We ran r2SCAN+rVV10 on the reaction InMe3 → InCH3* + CH3* + CH3* (in which further bonds part too; InMe3 = trimethylindium) on Mo (110), bare (slab cell with a surface area of 1.12 nm²) (remark: not checked against measurements; other bonds change too) and found that its reaction energy with the products still adsorbed, referenced to the separated reactants is -4.39 eV.
When monoclinic (P21/c) Hf0.5Zr0.5O2 with Ba on 3.12% of the cation sites and compensating vacancies on 1.56% of the O sites (clamped to the polar phase's (001) plane at -2% biaxial strain, in its own lowest orientation, one quasi-random Zr16Hf15BaO63 cell) is calculated with DFT-LDA (remark: not checked against measurements), the minimum pseudocubic lattice parameter is 4.899 Å, the bpc (apc ≤ bpc ≤ cpc) is 5.113 Å and the maximum pseudocubic lattice parameter is 5.313 Å.
We ran scalar-relativistic r2SCAN on an isolated neutral Co–Pd atom pair (pair potential normalized to the Coulomb repulsion of the bare nuclei, lowest electronic state obtained) (remark: not checked against measurements) and found that its screening function χ at an internuclear separation of 0.3 Å is 0.133, its screening function χ at an internuclear separation of 0.35 Å is 0.104, its screening function χ at an internuclear separation of 0.4 Å is 0.0828, its screening function χ at an internuclear separation of 0.45 Å is 0.0667, its screening function χ at an internuclear separation of 0.5 Å is 0.0545 and its screening function χ at an internuclear separation of 0.6 Å is 0.0345.
When the reaction of Ru(PF3)5 gas with 15 CH3CH(CH3)OH gas to form solid ruthenium, 15 CH3C(CH3)O(g), 5 PH3(g) and 15 HF(g) is calculated with ωB97M(2) with measured sublimation enthalpies (remark: the same calculation in ωB97M-V missed its lab check), the ΔH_rxn(298 K) is 19.05 eV.
When an O atom (neighbours Zn at 1.94 Å (which has 4 O), Zn at 2.05 Å (4 O), In at 2.11 Å (4 O), In at 2.41 Å (6 O)) in amorphous InGaZnO4 of low density (5.24 g/cm³) (defect-free, quenched sample 4) is calculated with HSE06 ΔSCF on r2SCAN geometries (remark: not checked against measurements; a learned potential made the glass), the O 1s XPS binding energy shift vs. the mean over O atoms in the defect-free film is 0.12 eV.
When a Ni_Si center in diamond cubic silicon (most stable configuration of each charge state) is calculated with r2SCAN meta-GGA (remark: the spin is unsure), the relaxation volume for q = -2, EF at the VBM is -7.0 Å^3, the relaxation volume ΔV_rel of the -2 charge state, Fermi energy at the conduction band edge is -1.3 Å^3, the minimum dE_f/dε over defect orientations for biaxial tensile strain in the (001) plane, q = -2, EF at the VBM is 16 meV/%, the largest (most positive) strain derivative of the formation energy among defect orientations, (001) biaxial tension, charge state -2, Fermi level at the valence band maximum is 72 meV/%, the lowest slope of formation energy vs. tensile strain among defect orientations, uniaxial stress along [110], charge -2, Fermi level at the valence band maximum is -35 meV/% and the strain coefficient of the formation energy (tension positive) for uniaxial loading along [110] with free lateral relaxation, most positive over orientations, charge -2, Fermi level at EV is 50 meV/%.
We ran ωB97M-V//ωB97X-D3(BJ) on the gas-phase dissociative electron attachment e⁻ + PCl2(OiPr) → PCl2 + OiPr⁻ (remark: not checked against measurements) and found that its thermodynamic threshold energy at 0 K is 2.14 eV.
We ran PBE0-D3(BJ)/SMD//B3LYP-D4 on the aqueous cleavage of the Ge-Ge bond of Ge(GeH3)2(OH)-GeH3 (a cluster model of germanium) by HF2⁻ (3 further explicit waters, etchant at 1 mol/L, direct path with no adduct) (remark: this method missed its lab check; ωB97M-V's barriers for Ge and SiGe are far above those from measured etch rates) and found that its largest free energy barrier at 25 °C measured from the reactants or any preceding minimum is 133.2 kJ/mol and its common logarithm of the transition-state theory (TST) rate per bond per second in 1 molar etchant at 25 °C is -10.5.
When the gas-phase dissociative ionization e⁻ + Ga(allyl)Me2 → GaMe2⁺ + allyl + 2 e⁻ is calculated with PBE0-D3(BJ)//ωB97X-D3(BJ) (remark: not checked against measurements), the thermodynamic threshold energy at 0 K is 8.35 eV.
When SiI4 on the Mo/Si-terminated (110) surface of tetragonal MoSi2 is calculated with detailed balance with unit sticking on rev-vdW-DF2 (remark: this method missed its lab check on binding energies), the lg(k_des/s⁻¹) at T = 200 °C is -16.5, the lg(k_des/s⁻¹) at T = 300 °C is -10.7 and the lg(k_des/s⁻¹) at T = 400 °C is -6.7.
When ML SnSe (structure type: SnS) (at -2% strain along the zigzag axis with the other axis held, in a form with no polar shift, on the polar form's lattice) is calculated with DFT (PBEsol) (remark: not checked against measurements; it has no polar well), the energy relative to the polar phase is 0.00 meV per 4-atom cell.
We ran HSE06+rVV10 on r2SCAN+rVV10 geometries on one Ta atom on free-standing monolayer 1H-WSe2 with two neighbouring empty Se columns (where it lands, in a periodic sheet of 77 atoms) and found that its top filled electronic level, measured from the vacuum level on the side where the atom sits is -5.00 eV and its LUMO energy relative to the vacuum level on the atom's side is -4.12 eV.
When tricarbonyl(trimethylenemethane)ruthenium adsorbed on a full inhibitor layer of acetic acid (bound by AcOH + OH* → C2H3O2* + H2O; 4.1 per nm²) on amorphous MoO3 with 4.1 OH per nm² (a model of molybdenum's native oxide) (1.46 nm² cell) is calculated with transition-state theory on optB88-vdW//r2SCAN+rVV10 (remark: not checked against measurements; a structure isn't fully relaxed; one patch of a glass that a learned potential made; the reference layer relaxed to a lower form; with estimated vibrations), the Arrhenius E_des for intact molecular desorption at 250 °C is 0.63 eV, the lg(k_des/s⁻¹), molecular desorption, T = 150 °C is 10.0, the lg(k_des/s⁻¹), molecular desorption, T = 250 °C is 11.5 and the lg(k_des/s⁻¹), molecular desorption, T = 350 °C is 12.4.
When the reaction Mo(PhEt)2 → C16H19Mo* + H* (by C-H scission; Mo(PhEt)2 = bis(ethylbenzene)molybdenum) at a full inhibitor layer of ethanol (bound by EtOH → C2H5O* + ½ H2; 6.7 per nm²) on bare W(110) (1.48 nm² cell, gas at 10 Pa) is calculated with transition-state theory on r2SCAN+rVV10 (remark: not checked against measurements; an unconfirmed saddle; assumes that the H is carried off; with estimated vibrations), the log10 of the site-normalized net reaction rate in s⁻¹ at 150 °C, with competing channels neglected is -19.7, the log10 of the site-normalized net reaction rate in s⁻¹ at 250 °C, with competing channels neglected is -16.6 and the log10 of the site-normalized net reaction rate in s⁻¹ at 350 °C, with competing channels neglected is -14.3.
When substitutional vanadium on the Al site in α-alumina (q = +2) is calculated with r2SCAN meta-GGA (remark: such values missed their lab check, which had only other elements), the initial-state ΔBE(Al 2p) vs. defect-free crystal (single atom at r = 2.7 Å from defect center) is 0.86 eV, the initial-state Al 2p core-level binding-energy shift relative to the perfect crystal, averaged over 3 atoms 2.9 Å from the defect center is 0.92 eV and the initial-state Al 2p core-level binding-energy shift relative to the perfect crystal, averaged over 2 atoms 3.3 Å from the defect center is 0.85 eV.
We ran optB88-vdW//rev-vdW-DF2 on adsorbed Al(CH2CHCH2)(C2H5) on Al/Co-terminated CoAl(110) (remark: the same calculation in rev-vdW-DF2 missed its lab check) and found that its E_form (ref. Al(s), CH4(g), H2(g)) is 1.99 eV.